Computed values

Formula & Symmetry & System & Functional & Result \\
\hline
C$_{8}$H$_{7}$IO$_{2}$Ru & P$\bar{1}$ & 99Ru nuclear gamma resonance (NGR) spectrum & r2SCAN+rVV10 & isomer shift against Ru metal (Ru) -0.25 mm/s; quadrupole coupling (Ru) 0.82 mm/s; field gradient Vzz (Ru) 10.6 ×10²¹ V/m²; field gradient's asymmetry (Ru) 0.66 \\
intermetallic MgPd$_{14}$Au & Amm2 & - & DFT-r2SCAN & mean Bader basin volume (Mg) 5.3 Å³; mean Bader basin volume (Pd) 15.6 Å³; mean Bader basin volume (Au) 18.5 Å³ \\
lanthanum nickel rhodium germanide La$_{3}$Ni$_{2}$Rh$_{2}$Ge$_{4}$ & Immm & - & DFT-r2SCAN & colour CIELAB (L*) 74; colour CIELAB (a*) -1; colour CIELAB (b*) 2; colour CIELAB (C*) 2 \\
thallium silver titanium selenide TlAg$_{3}$TiSe$_{4}$ & P$\bar{4}$3m & - & r2SCAN+rVV10 & energy above hull 48 meV/atom; cohesive energy 3.60 eV/atom; density 5.85 g/cm³; formation energy with spin-orbit coupling -0.517 eV/atom \\
intermetallic LaFe$_{2}$Ga & Pmma & - & DFT-r2SCAN & bulk modulus 76 GPa \\
NbNi2Rh & Pmmn & - & DFT-r2SCAN & interband ε2 (0.5 eV) 60; interband ε2 (0.75 eV) 54; interband ε2 (1 eV) 44; interband ε2 (1.25 eV) 42; interband ε2 (1.5 eV) 45; interband ε2 (2 eV) 36 \\
spinel cadmium manganite & - & - & DFT-HSE06 & sizes of the largest moments within atomic spheres (Mn) 3.35 μB \\
melilite-type Sr$_{2}$ZnGe$_{2}$OS$_{6}$ & - & - & r2SCAN shifted to the HSE06 gap & refractive index at 589 nm (across c) 2.16; refractive index at 589 nm (along c) 2.28 \\
rubidium potassium plutonium chloride RbKPuCl$_{6}$ & P$\bar{3}$1c & - & r2SCAN+rVV10 & magnetisation 0.15 T \\
Sc$_{4}$BiAsSe$_{2}$ & P2/m & - & DFT-r2SCAN & plasma frequency 3.64 eV; rms Fermi velocity 4.83 ×10⁵ m/s; resistivity times mean free path 18.9 ×10⁻¹⁶ Ω m²; lowest plasma frequency 3.01 eV; highest plasma frequency 4.03 eV; resistivity times mean free path along best axis 15.7 ×10⁻¹⁶ Ω m² \\
lanthanum rhodate & Pnma & - & r2SCAN shifted to the HSE06 gap & computed onset above band gap 0.20 eV; onset of direct absorption at 10 per μm 2.61 eV; direct absorption at 589 nm 0.00 per μm; efficiency of an ideal solar cell 0.5 μm thick by direct absorption 14.8 % \\
RbK2GaI4 & P2/m & - & r2SCAN+rVV10 & electron density of states mass 0.98 m_e; effective density of conduction states at 300 K 2.4e+19 per cm³; distance to the next conduction band 0.63 eV; hole mass 3.4 m_e; hole density of states mass 7.8 m_e; effective density of valence states at 300 K 5.4e+20 per cm³ \\
KNa2AsO4 & Pmn21 & - & DFT-r2SCAN & energy above hull 9 meV/atom; cohesive energy 4.03 eV/atom; density 3.02 g/cm³ \\
lithium thorium oxide Li$_{5}$ThO$_{5}$ & C2/m & - & DFT-r2SCAN & resistivity times mean free path along worst axis 185 ×10⁻¹⁶ Ω m²; spin polarisation of current -100 % \\
ordered BaAu$_{2}$Ga$_{1.5}$Al$_{0.5}$ & P$\bar{4}$m2 & - & DFT-r2SCAN & resistivity times mean free path along worst axis 32.5 ×10⁻¹⁶ Ω m² \\
lithium yttrium iodide LiYI$_{4}$ & C2/m & - & r2SCAN + spin-orbit coupling & valence spin splitting 0.00 meV; valence spin splitting coefficient α 0.00 eV Å; conduction spin splitting 0.00 meV; conduction spin splitting coefficient α 0.00 eV Å \\
intermetallic CaPd$_{4}$CuSn$_{2}$ & R$\bar{3}$m & - & DFT-r2SCAN & volume 18 Å³/atom \\
gallium chromium selenide GaCrSe$_{3}$ & Pnma & - & DFT-r2SCAN & mean Bader charge (Ga) 1.07 e; mean Bader charge (Cr) 1.28 e; mean Bader charge (Se) -0.78 e \\
intermetallic Zr$_{4}$TaGa$_{3}$ & I4/mcm & - & DFT-r2SCAN & electrons per atom (filled shells, Zr 4d) 3.0; band centre from the Fermi level (filled shells, Zr 4d) -1.52 eV; electrons per atom (filled shells, Ta 5d) 4.0; band centre from the Fermi level (filled shells, Ta 5d) -1.78 eV; electrons per atom (filled shells, Ga 4s) 1.1; band centre from the Fermi level (filled shells, Ga 4s) -6.60 eV \\
calcium lead sulfide Ca$_{4}$PbS$_{5}$ & C2/m & - & DFT-r2SCAN & volume 24 Å³/atom \\
C36 TiCo$_{2}$ & P6$_{3}$/mmc & - & DFT-r2SCAN & log moment slope with log volume 1.67; hydrostatic bulk modulus 174 GPa \\
KSbIF$_{3}$ & P$\bar{1}$ & - & DFT-r2SCAN & electron mass (at 15° from a) 0.76 m_e; electron mass (at 6° from b) 1.3 m_e; electron mass (at 8° from the normal to the ab plane) 2.0 m_e \\
AgSbSe2F6 & C2/c & - & DFT-r2SCAN & mean Bader charge (Ag) 0.74 e; mean Bader charge (Sb) 3.39 e; mean Bader charge (Se) 0.10 e; mean Bader charge (F) -0.72 e \\
intermetallic NiPdCu$_{2}$ & P4/mmm & - & DFT-r2SCAN & interband ε2 (0.5 eV) 66; interband ε2 (0.75 eV) 42; interband ε2 (1 eV) 54; interband ε2 (1.25 eV) 40; interband ε2 (1.5 eV) 30; interband ε2 (2 eV) 18 \\
Ti4Rh3 & R-3 & - & DFT-r2SCAN & reflectance (450 nm) 43 %; reflectance (550 nm) 54 %; reflectance (633 nm) 62 %; reflectance (650 nm) 63 % \\
C$_{14}$H$_{16}$CuN$_{2}$O$_{6}$ & P2$_{1}$/c & - & r2SCAN+rVV10 & volume 9 Å³/atom \\
intermetallic YIrAl$_{11}$ & C2/m & 193Ir nuclear gamma resonance (NGR) spectrum & DFT-r2SCAN & isomer shift against Ir metal (Ir) 0.40 mm/s \\
LaAuIn & P-62m & - & DFT-r2SCAN & states at the Fermi level 0.44 per eV per atom \\
Cs2SCl6 & Fm-3m & - & DFT-HSE06 & computed least direct gap 3.14 eV; computed band gap with spin-orbit coupling 2.93 eV \\
thallium silver indium fluoride Tl$_{2}$AgIn$_{3}$F$_{12}$ & R$\bar{3}$m & - & r2SCAN shifted to the HSE06 gap & refractive index at 589 nm (across c) 1.61; refractive index at 589 nm (along c) 1.64 \\
Mn$_{3}$Sb(PO$_{4}$)$_{6}$ & R3 & - & r2SCAN+U & electrons per atom (filled shells, Mn 3d) 4.7; band centre from the Fermi level (filled shells, Mn 3d) -4.16 eV; electrons per atom (filled shells, Sb 5s) 0.6; band centre from the Fermi level (filled shells, Sb 5s) -10.46 eV; electrons per atom (filled shells, Sb 5p) 1.1; band centre from the Fermi level (filled shells, Sb 5p) -7.09 eV \\
lanthanum platinum aluminum boride La$_{2}$Pt$_{6}$AlB & I4mm & - & DFT-r2SCAN & formation energy -1.0 eV/atom \\